- orthorhombic Li₂CaCl₂Br₂ (Cmmm, No. 65): PET-MAD-S 1.6 (machine-learned potential) formation energy from the elements -2.18 eV atom⁻¹